DFT results

* diffusion of the pair of substitutional Cu and a vacancy on Ta sites along the (11-22) twin boundary in WC-type TaN: DFT-PBEsol (remark: not checked against measurements; not relaxed in its magnetic state) segregation energy from the same defect in bulk TaN (negative if bound) -3.07 eV